{"formula": "[AuBr3(H2O)] in aqueous solution", "case": "square planar, singlet", "xc": "B3LYP-D4/C-PCM with no outer waters", "minimum gold-to-bromine bond distance [Å]": 2.415, "longest Au–Br bond [Å]": 2.477, "Au–OH₂ distance [Å]": 2.132}